r2SCAN meta-GGA run on La2RuIr3Si4 (space group P-4m2) finished: bulk modulus B = 150 GPa